Q: What does PBEsol give for Al5PAs4 in R3m (+0.5% (0001) biaxial strain)?
A: The strain normal to the (0001) plane is -0.270 %.

Q: What does PBE give for Na2TaNbO6 in R3 (-0.75% (0001) biaxial strain)?
A: The strain normal to the (0001) plane is 0.432 %.

Q: What does r2SCAN+D3(BJ) give for WNb3Se7Te in P3m1 (+0.75% biaxial strain in the (0001) plane)?
A: The strain normal to the (0001) plane is -0.265 %.

Q: What does PBE+D3(BJ) give for Hf2TiS3Se3 in P3m1 (-2.4% biaxial strain in the (0001) plane)?
A: The strain normal to the (0001) plane is 1.052 %.

Q: What does r2SCAN+D3(BJ) give for Bi8Te9 in R-3m (-1% biaxial strain in the (0001) plane)?
A: The strain normal to the (0001) plane is 1.189 %.

Task: estimate the PBEsol result for Zr2CN in R-3m (-1.5% (0001) biaxial strain).
Answer: strain normal to the (0001) plane 0.962 %

Task: estimate the PBEsol result for BaW6O18 in P6mm (+1.5% biaxial strain in the (0001) plane).
Answer: strain normal to the (0001) plane -0.157 %

Task: estimate the rev-vdW-DF2 result for MoWS4 in P-6m2 (+0.8% (0001) biaxial strain).
Answer: strain normal to the (0001) plane -0.335 %